MgNi (space group Cmcm), (010) surface, sites: 2 | the study of adsorption in the RPA (on RPBE's orbitals and structures) | ΔE_RPA (top − best non-top site) for H adsorption: 0.05 eV | RPA energy of CO bound to a single surface atom minus that at its lowest-energy other site: 0.18 eV
Ni3GaGe4Si (101) (space group Imm2), sites: 2 | the study of adsorption in the RPA (on RPBE's orbitals and structures) | ΔE_RPA (top − best non-top site) for H adsorption: -0.21 eV | RPA energy of CO bound to a single surface atom minus that at its lowest-energy other site: -0.27 eV
MgPdSi (010) (space group Pnma), sites: 2 | the study of adsorption in the RPA (on RPBE's orbitals and structures) | ΔE_RPA (top − best non-top site) for H adsorption: -0.09 eV | RPA energy of CO bound to a single surface atom minus that at its lowest-energy other site: 0.49 eV
Pt2Ge (space group I4/mmm), (001) surface, sites: 2 | the study of adsorption in the RPA (on RPBE's orbitals and structures) | ΔE_RPA (top − best non-top site) for H adsorption: 0.29 eV
PtGaSi (100) (space group P4/nmm), sites: 2 | the study of adsorption in the RPA (on RPBE's orbitals and structures) | ΔE_RPA (top − best non-top site) for H adsorption: -0.46 eV | RPA energy of CO bound to a single surface atom minus that at its lowest-energy other site: -0.22 eV
PdAuBe2 (110) (space group Fm-3m), sites: 2 | the study of adsorption in the RPA (on RPBE's orbitals and structures) | ΔE_RPA (top − best non-top site) for H adsorption: 0.08 eV